Task: estimate the r²SCAN+rVV10 with HSE06 band edges result for Au(100) [Fm-3m] on top of SrBiO3(010) [P21/c], lattice match 2 (remark: this method failed a lab check: a barrier's change between two metals on one substrate).
Answer: n-type Schottky barrier 0.466 eV and p-type Schottky barrier 0.624 eV

Task: estimate the r²SCAN+rVV10 with HSE06 band edges result for NbTe4(110) [P4/mcc] on top of Ca3SiO(100) [Pnma] (remark: this method failed a lab check: a barrier's change between two metals on one substrate).
Answer: n-type Schottky barrier 0.817 eV and p-type Schottky barrier -0.264 eV

Task: estimate the r²SCAN+rVV10 with HSE06 band edges result for Pm-3m PrMg(110) on R-3m MgAl2Se4(0001) (remark: this method failed a lab check: a barrier's change between two metals on one substrate; 4f levels left out).
Answer: n-type Schottky barrier -0.106 eV and p-type Schottky barrier 2.06 eV

Q: What does r²SCAN+rVV10 with HSE06 band edges give for Al(100) [Fm-3m] on top of FeGa3(001) [P42/mnm] (remark: this method failed a lab check: a barrier's change between two metals on one substrate)?
A: The n-type Schottky barrier is 0.396 eV and the p-type Schottky barrier is 0.525 eV.

Q: What does r²SCAN+rVV10 with HSE06 band edges give for P63/mmc Ru(0001) on R-3m Sr2NI(0001) (remark: this method failed a lab check: a barrier's change between two metals on one substrate)?
A: The n-type Schottky barrier is 0.785 eV and the p-type Schottky barrier is 2.01 eV.

Task: estimate the r²SCAN+rVV10 with HSE06 band edges result for TaC(100) [Fm-3m] on top of Ca2ZnN2(001) [I4/mmm] (remark: this method failed a lab check: a barrier's change between two metals on one substrate).
Answer: n-type Schottky barrier 0.642 eV and p-type Schottky barrier 0.957 eV

Q: What does r²SCAN+rVV10 with HSE06 band edges give for WC(10-11) [P-6m2] on top of Ag2BaS2(0001) [P-3m1] (remark: this method failed a lab check: a barrier's change between two metals on one substrate)?
A: The n-type Schottky barrier is -0.103 eV and the p-type Schottky barrier is 2.09 eV.

Q: What does r²SCAN+rVV10 with HSE06 band edges give for LaS(100) [Fm-3m] on top of CuAlO2(10-10) [P63/mmc] (remark: this method failed a lab check: a barrier's change between two metals on one substrate)?
A: The n-type Schottky barrier is 0.858 eV and the p-type Schottky barrier is 2.64 eV.

Task: estimate the r²SCAN+rVV10 with HSE06 band edges result for single-layer MoSSe (S side down) in contact with Ru(10-10) (remark: this method failed a lab check: a barrier's change between two contacts, against spectra).
Answer: n-type Schottky barrier 0.651 eV and p-type Schottky barrier 1.30 eV

Q: What does r²SCAN+rVV10 with HSE06 band edges give for HfTe3(001) [P21/m] on top of CdTe(110) [F-43m] (remark: this method failed a lab check: a barrier's change between two metals on one substrate)?
A: The n-type Schottky barrier is 0.806 eV and the p-type Schottky barrier is 0.485 eV.

Q: What does r²SCAN+rVV10 with HSE06 band edges give for Fm-3m Pt(110) on I-42d CuGaSe2(110) (remark: this method failed a lab check: a barrier's change between two metals on one substrate)?
A: The n-type Schottky barrier is 0.625 eV and the p-type Schottky barrier is 0.739 eV.

Task: estimate the r²SCAN+rVV10 with HSE06 band edges result for Ta2B(101) [I4/mcm] on top of ScAlO3(110) [Pnma] (remark: this method failed a lab check: a barrier's change between two metals on one substrate).
Answer: n-type Schottky barrier 2.01 eV and p-type Schottky barrier 4.53 eV